HSE06 hybrid DFT predicts that Be on B's site next to Be on B's site in h-BN [P63/mmc] (at the measured lattice, charge +1, spin 3/2, about C1 symmetry, nucleus: N with 2 B at 1.42 to 1.44 Å and 1 Be at 1.57 Å, 2.75 Å from the atom with the most spin) has a principal ¹⁴N hyperfine value (smallest in size) of -2.08 MHz, a principal ¹⁴N hyperfine value (middle in size) of -2.15 MHz, a principal ¹⁴N hyperfine value (largest in size) of 14.9 MHz and a core-polarization part of the isotropic ¹⁴N hyperfine coupling of -5.70 MHz.
HSE06 hybrid DFT predicts that the complex formed by interstitial N and Al-site B in aluminum nitride (charge +1, spin 1, about Cs symmetry, nucleus: N with 1 N at 1.27 Å, 1 B at 1.62 Å and 1 Al at 2.02 Å, part of the defect and with the most spin) (remark: the ground state is unsure) has a principal ¹⁴N hyperfine value (smallest in size) of -9.06 MHz, a principal ¹⁴N hyperfine value (middle in size) of 10.8 MHz, a principal ¹⁴N hyperfine value (largest in size) of 44.3 MHz and a core-polarization part of the isotropic ¹⁴N hyperfine coupling of -23.6 MHz.
HSE06 hybrid DFT gives Fe on Ga's site next to interstitial F in wurtzite GaN [P63mc] (charge -1, spin 5/2, about Cs symmetry, nucleus: N with 3 Ga at 1.88 to 1.96 Å and 1 Fe at 2.06 Å, 2.06 Å from the atom with the most spin) a principal ¹⁴N hyperfine value (smallest in size) of 4.56 MHz, a principal ¹⁴N hyperfine value (middle in size) of 5.21 MHz, a principal ¹⁴N hyperfine value (largest in size) of 8.88 MHz and a core-polarization part of the isotropic ¹⁴N hyperfine coupling of -1.45 MHz.